wurtzite GaN in P63mc, Mn on Ga's site next to Sc on Ga's site, charge +2, spin 1, about Cs symmetry, nucleus: Ga with 4 N at 1.92 to 2.04 Å, 3.2 Å from the atom with the most spin, mean of 2 alike by PBEsol on HSE06 geometries (remark: the isotropic part lacks core polarization) → A_iso(⁶⁹Ga) 23.1 MHz, Ga-69 dipolar hyperfine constant A_dip (A∥ = A_iso + 2A_dip) 2.38 MHz
monoclinic gallia, Li_{i}-Zn_{Ga}, charge +1, spin 1/2, on the Ga site with 4 O at a mean 1.84 Å, about C1 symmetry, nucleus: Ga with 4 O at 1.81 to 1.90 Å, 1.9 Å from the atom with the most spin by HSE06 (remark: the isotropic part lacks core polarization) → A_iso(⁶⁹Ga) -58.9 MHz, Ga-69 dipolar hyperfine constant A_dip (A∥ = A_iso + 2A_dip) -0.90 MHz